Simulation summary

PET-OMat-S (machine-learned potential) run on GaAuNi2 [P4/mmm], (001)-plane biaxial strain: +2.4%, cell clamped out of plane finished: strain energy Es = 15.32 meV per atom, mean in-plane stress (negative in compression) = 7.268 GPa
WC run on HfGeO4 [Cmmm], +3% (001) biaxial strain finished: strain energy Es = 22.13 meV per atom, mean in-plane stress (negative in compression) = 10.06 GPa
PBEsol run on V2MgO6 [C2/m], -1.6% (001) biaxial strain (remark: doubtful: this method may have relaxed the cell to another structure than the given one) finished: strain energy Es = 0.992 meV per atom, mean in-plane stress (negative in compression) = -0.755 GPa
PBEsol run on Ga2CuAsS2 [I-4m2], +2% strain along [100], no Poisson relaxation finished: strain energy Es = 3.254 meV per atom, uniaxial stress σ (positive in tension) = 2.648 GPa
vdW-DF-C09 run on cubic CdO2 [Pa-3], -2.4% (110) biaxial strain finished: strain energy Es = 6.650 meV per atom, mean in-plane stress (negative in compression) = -3.493 GPa
PBEsol run on CdRb2F4 [I4/mmm], +1.6% (001) biaxial strain finished: strain energy Es = 2.231 meV per atom, mean in-plane stress (negative in compression) = 1.120 GPa
rVV10 run on Sn3HfS3Se5 [P3m1], uniaxial strain ∥ [11-20]: +0.5% finished: strain energy Es = 0.184 meV per atom, uniaxial stress σ (positive in tension) = 0.460 GPa
GFN1-xTB (tight binding) run on 2H-WS2 [P63/mmc], +2% uniaxial strain along [1-100], other dimensions held (remark: doubtful: it relaxed to a cell whose proportions differ from the given one's by over 8%) finished: strain energy Es = 4.154 meV per atom, uniaxial stress σ (positive in tension) = 3.794 GPa
PET-MAD-S 1.6 (machine-learned potential) run on beta′-MoO3, shear strain of +2.25% between the [010] and [001] directions finished: strain energy Es = 1.126 meV per atom, σ_shear = 1.161 GPa
PET-OMat-S (machine-learned potential) run on GaAs [P42/mnm], +3.6% biaxial strain in the (001) plane finished: strain energy Es = 20.65 meV per atom, mean in-plane stress (negative in compression) = 3.462 GPa
AM05 run on Cs2H2FCl3 [Fmm2], +2.4% strain along [100], no Poisson relaxation finished: strain energy Es = 0.641 meV per atom, uniaxial stress σ (positive in tension) = 0.387 GPa
r²SCAN+rVV10 run on Pb3Sn2S2Se3 [R3m], -1.5% biaxial strain in the (11-20) plane finished: strain energy Es = 4.064 meV per atom, mean in-plane stress (negative in compression) = -1.660 GPa
r²SCAN+D3(BJ) run on TiAs2S6 [R3], -1.5% (0001) biaxial strain finished: strain energy Es = 2.833 meV per atom, mean in-plane stress (negative in compression) = -1.311 GPa
optB88-vdW run on Cd2ZnC3N6 [C2/m], +1% (010) biaxial strain finished: strain energy Es = 1.617 meV per atom, mean in-plane stress (negative in compression) = 2.038 GPa
AIREBO (force field) run on C [Fd-3m], uniaxial strain ∥ [110]: -1% finished: strain energy Es = 2.409 meV per atom, uniaxial stress σ (positive in tension) = -13.84 GPa
PET-OMat-S (machine-learned potential) run on Sc2C [P-3m1], -1% (0001) biaxial strain finished: strain energy Es = 2.616 meV per atom, mean in-plane stress (negative in compression) = -2.334 GPa